DFT results

Al2CoCu (Cmme, No. 67); MACE-MPA-0 (machine-learned potential); Voigt–Reuss–Hill shear modulus 81.86 GPa; VRH Young's modulus 208.4 GPa; Poisson's ratio (Hill) 0.273; longitudinal wave velocity of the polycrystalline aggregate 6.655 km s⁻¹; transverse elastic wave velocity in the polycrystal 3.718 km s⁻¹; θD from the mean sound velocity 532.9 K
AlZr2 (Cmcm, No. 63); MACE-MPA-0 (machine-learned potential); Voigt–Reuss–Hill shear modulus 53.51 GPa; VRH Young's modulus 137.3 GPa; c11 169.8 GPa; c12 82.69 GPa; c13 55.84 GPa; c33 224.3 GPa
Ag4MgS8Si2Zn (Amm2, No. 38); PET-MAD-S 1.6 (machine-learned potential); Voigt–Reuss–Hill shear modulus 18.95 GPa; VRH Young's modulus 51.54 GPa; Γ-point frequency of the computational cell's topmost phonon branch 501.0 cm⁻¹; formation energy referenced to the I-42m phases of MgAg2SiS4 and ZnAg2SiS4 2.623 meV atom⁻¹; Poisson's ratio (Hill) 0.360; longitudinal wave velocity of the polycrystalline aggregate 4.605 km s⁻¹
Nb9Ta2 (C2/m, No. 12); PET-OMat-S (machine-learned potential); Voigt–Reuss–Hill shear modulus 15.28 GPa; VRH Young's modulus 44.53 GPa; Poisson's ratio (Hill) 0.457; longitudinal wave velocity of the polycrystalline aggregate 4.401 km s⁻¹; transverse elastic wave velocity in the polycrystal 1.244 km s⁻¹; θD from the mean sound velocity 160.2 K